Within DFT-PBEsol, HfWN2 (P-6m2) (under 2 GPa pressure) is found to have a V/N of 11 Å^3/atom. BaSnTi2O7 (Imma) was studied in B3LYP, where its calculated minimum vertical band gap equals 2.983 eV. Within DFT-PBE, TmCo4B4 (P42/nmc) is found to have an enthalpy of formation of -0.5 eV per atom. A freestanding sheet of carbon (C) was studied in PBE+D3(BJ) (remark: without LO-TO splitting), where its ω_max(Γ) equals 1578 cm^-1. Within MACE-MPA-0+D3(BJ) (machine-learned potential), a sheet of BiSb3S6 is found to have an enthalpy of formation of -0.3 eV per atom. In2Ga2SeTe3 (Pmm2) was studied in MACE-MPA-0 (machine-learned potential), where its V/N equals 27 Å^3/atom. MgGaAlSe4 (I-4) (under 1 GPa pressure) was studied in DFT-r2SCAN (remark: without LO-TO splitting), where its ω_max(Γ) equals 372 cm^-1. Within DFT-PBEsol, bismuth nickelate (BiNiO3) (R3c) ((0001) in-plane biaxial strain of +1.6%, no out-of-plane cell relaxation) is found to have an average nearest-neighbour interatomic distance of 2.041 Å, a shortest bond length from Bi to its first coordination sphere of 2.358 Å and a distance from Bi to its farthest first-shell neighbor of 2.422 Å.